Simulation summary

* AuPt$_{2}$Zn [P4/mmm]: RPA@r2SCAN ΔH$_{f}$ -0.30 eV per atom
* CSc$_{2}$ [P$\bar{3}$m1]: MS2 (remark: doubtful: it includes the strain energy of another functional's geometry) ΔH$_{f}$ -0.49 eV per atom
* Bi$_{2}$NiSn [P3m1]: r2SCAN ΔH$_{f}$ 0.28 eV per atom
* Cu$_{3}$In [I4/mmm]: PBEsol ΔH$_{f}$ 0.02 eV per atom
* Co$_{3}$Ir$_{4}$Ni$_{3}$ [P4/mmm], 1:1 superlattice: PBEsol ΔH$_{f}$ 0.06 eV per atom
* InNb [R$\bar{3}$m]: r2SCAN+SOC (remark: doubtful: it includes the strain energy of another functional's geometry) ΔH$_{f}$ 0.20 eV per atom
* Cu$_{2}$Ni$_{3}$Pt$_{3}$Rh$_{2}$Ta$_{2}$ [R3m], 2:2 superlattice: PET-OMat-S (machine-learned potential) ΔH$_{f}$ -0.16 eV per atom
* CrGe$_{2}$MoO$_{4}$ [R$\bar{3}$m], 1:1 superlattice: r2SCAN ΔH$_{f}$ -1.50 eV per atom
* Au$_{4}$CuIn [Cmmm]: PBEsol ΔH$_{f}$ -0.06 eV per atom
* Br$_{2}$Cl$_{4}$CsRb [P$\bar{3}$m1], 3:3 superlattice: SevenNet-l3i5 (machine-learned potential) ΔH$_{f}$ -1.13 eV per atom
* cubic Laves phase Cr$_{2}$Nb: PBEsol ΔH$_{f}$ -0.03 eV per atom [lab value: formation enthalpy -20.9 kJ/mol]
* K$_{2}$O$_{6}$TiZr [Cm], 1:1 superlattice: rMS-RPBEl (remark: doubtful: it includes the strain energy of another functional's geometry) ΔH$_{f}$ -2.24 eV per atom
* Cr$_{2}$MoNi$_{2}$W [Imm2], 1:1 superlattice: SCAN (remark: doubtful: it includes the strain energy of another functional's geometry) ΔH$_{f}$ 0.09 eV per atom
* CaPd2SnSi [I4mm]: HSE06 ΔH$_{f}$ -0.79 eV per atom
* Pt$_{3}$Ti$_{2}$ [Cmcm]: r2SCAN ΔH$_{f}$ -1.01 eV per atom
* CW$_{2}$ [Pbcn]: MS2 (remark: doubtful: it includes the strain energy of another functional's geometry) ΔH$_{f}$ 0.04 eV per atom [lab value: CW2 (phase not stated): formation enthalpy -6.3 kcal/mol (298 K, combustion calorimetry)]